First-principles data

ScTi3Bi2P2 (space group P-6m2), P3m1 order with 28% unlike pairs
functional: r2SCAN+SOC
remark: doubtful: a label or description may not fit the structure that was computed
formation energy per atom: -0.9 eV per atom

SnCs₂ClBr₅ (space group I4mm, no. 107)
functional: r2SCAN meta-GGA
formation energy per atom: -1.6 eV per atom

In₉LaCa₂ (space group I4/mmm, no. 139), I4/mmm chemical order, 67% hetero-pairs
functional: MACE-MPA-0 (machine-learned potential)
formation energy per atom: -0.4 eV per atom

Al₅CuAgNi (space group P3m1, no. 156)
functional: DFT (PBEsol)
formation energy per atom: -0.2 eV per atom

IrMo₈ (space group I4/mmm, no. 139)
functional: MS0
remark: doubtful: it includes the strain energy of another functional's geometry
formation energy per atom: 0.1 eV per atom

TaHfSe₄ (space group P3̄m1, no. 164)
functional: DFT-LDA
formation energy per atom: -1.0 eV per atom

monoclinic silver carbonate
functional: DFT (PBEsol)
formation energy per atom: -0.8 eV per atom
measured: formation enthalpy -505.8 kJ/mol (298 K)

Sr₂BaPBi (space group P4/mmm, no. 123)
functional: HSE06 hybrid DFT
remark: doubtful: it includes the strain energy of another functional's geometry
formation energy per atom: -1.0 eV per atom

MgTaRuCu (space group F-43m)
functional: MACE-MPA-0 (machine-learned potential)
formation energy per atom: -0.1 eV per atom

SnCoH₆ (space group R3̄, no. 148)
functional: RPA@r2SCAN
formation energy per atom: 0.4 eV per atom

CdPbSe₂ (space group P3m1, no. 156)
functional: SevenNet-l3i5 (machine-learned potential)
formation energy per atom: -0.5 eV per atom

ZnCd₅Se₄Te₂ (space group P3m1, no. 156)
functional: DFT (PBEsol)
formation energy per atom: -0.5 eV per atom

Ga₄BNAs₄ (space group Imm2, no. 44)
functional: SCAN+rVV10
remark: doubtful: it includes the strain energy of another functional's geometry
formation energy per atom: 0.0 eV per atom

Ca4PdCuZn2 (space group P-6m2)
functional: r2SCAN+D3(BJ)
formation energy per atom: -0.3 eV per atom

MgCu2Ga (space group I-4m2)
functional: DFT (PBEsol)
formation energy per atom: -0.1 eV per atom

Ag₂GeSSe₂ (space group Cmc2₁, no. 36)
functional: DFT-LDA
remark: doubtful: it includes the strain energy of another functional's geometry
formation energy per atom: -0.1 eV per atom